Calculated properties

When Pd4NiAgIn6 (I4/mmm) is calculated with SevenNet-0 (machine-learned potential), the elastic stiffness constant C11 is 128.7 GPa, the elastic stiffness constant C12 is 87.05 GPa, the elastic stiffness constant C13 is 100.2 GPa, the elastic stiffness constant C33 is 107.8 GPa and the elastic stiffness constant C44 is -31.44 GPa.

When epsilon-Ag3Sn (Pmmn) (+4.5% shear strain between [010] and [001]) is calculated with DFT-HSE06, the theoretical energy gap is 0.00 eV. Experimentally, unstrained Ag3Sn (Pmmn) has a band gap of 0 eV (a metal, no gap).

When LaRu2Ga (Cmcm) (on the lattice of LaRu2Si) is calculated with DFT-PBEsol, the density of states within about 0.2 eV of the Fermi energy is 0.725 states/eV per atom.

We ran DFT-PBEsol on CaC4O4 (I41/amd) (+1.6% uniaxial strain along [100]) and found that its average electron effective mass is 2.23 m0.

We ran DFT-r2SCAN on MgLa3O (Pm-3m) and found that its density of states within about 0.2 eV of the Fermi energy is 0.723 states/eV per atom.

We ran DFT-r2SCAN on Zr5TaGe4 (P4/m) (-1% biaxial strain in the (001) plane) and found that its unit cell dimension a is 7.012 Å, its c is 3.804 Å, its mass density is 8.233 g cm⁻³, its mean nearest-neighbour distance is 2.668 Å, its shortest Zr–neighbor distance in the first coordination shell is 2.733 Å and its d_max from Zr to its first coordination shell is 2.895 Å.

When C8H18N2Te4 (C2/m) (at 0.5 GPa) is calculated with HSE06+D3(BJ), the theoretical energy gap is 1.10 eV.

When Hf4TiN4 (I4/m) is calculated with MACE-MPA-0 (machine-learned potential), the lowest q = 0 optical phonon frequency ν_opt (minus sign if imaginary) is 109.5 cm^-1.